First-principles data

We ran PBEsol on Mn-decorated Σ5 (210)[001] symmetric tilt GB in face-centred cubic Rh (sitting substitutionally on Rh positions, solute excess counted as 6.19 solute atoms per nm²) and found that its magnetic moment of the Mn solute is 3.73 μB.

We ran PBEsol on the Σ3 (111) symmetric tilt grain boundary about the [1-10] axis in CsCl-type RuAl, with Mn substituting for Ru (solute concentration per unit boundary area: 1.62 nm⁻²) and found that its magnetic moment of the Mn solute is 2.30 μB.

We ran LDA on the Mn-doped Σ3 (111)[1-10] coherent twin grain boundary of fcc Cu (sitting substitutionally on Cu positions, solute excess counted as 1.51 solute atoms per nm²) (remark: the solute's site lies off the boundary plane) and found that its magnetic moment of the Mn solute is 3.37 μB.